* La8GeSb3Te4 (R-3m): r²SCAN+rVV10 CIE 1976 lightness 63, colour parameter a* -3, b* -1, CIELAB chroma 3
* KNaPo (Pnma): r²SCAN+rVV10 DOS effective mass md* of the conduction band 0.18 m_e, CB effective density of states at 300 K 1.9e+18 per cm³, gap to the next-higher conduction band 1.34 eV, hole effective mass mp* 1.2 m_e, valence band DOS mass 1.5 m_e, Nv at 300 K 4.7e+19 per cm³